DFT results

At the r2SCAN+rVV10 level, the etch step (*Si)SiCl3 + HF(g) → *SiH + SiCl3F(g) (HF breaking the last Si-Si back bond) on Si(111), with one H on each top Si atom (1.15 nm² cell) (remark: this method missed its lab check on barriers) shows an activation barrier (from the adsorbed state) of 1.80 eV, a transition-state energy (relative to the separated reactants) of 1.58 eV and a reverse barrier (from the adsorbed products) of 2.79 eV.
At the ωB97M-V//r2SCAN+rVV10 level, the reaction O-H* + SiMe2(NMe2)2 → O-SiMe(NMe2)2* + CH4 (first ligand exchange) on SiO$_{2}$(101) surface (α-cristobalite) bearing 4.9 OH/nm² as single silanols (A = 1.63 nm² per surface cell) (remark: r2SCAN+rVV10 missed its lab check on barriers) shows an activation barrier (from the adsorbed state) of 2.04 eV, a transition-state energy (relative to the separated reactants) of 1.09 eV, a reverse barrier (from the adsorbed products) of 3.26 eV and an overall barrier (largest rise from any state to a later one, desorption included) of 2.04 eV.